Computed values

At the PET-MAD-S 1.6 (machine-learned potential) level, PtCoO2 (R-3m) shows an average volume per atom of 10.2 Å³/atom.
According to PET-OMAD-S (machine-learned potential), Mg2PbSSe2 (P-3m1, No. 164) has an average volume per atom of 21.9 Å³/atom.
According to r2SCAN, ordered Hf1.5Zr0.5N (Amm2, No. 38) (at 10 GPa) has an average volume per atom of 14.8 Å³/atom.
According to SevenNet-0 (machine-learned potential), CaLaAlO4 (I4mm) has an average volume per atom of 12.3 Å³/atom.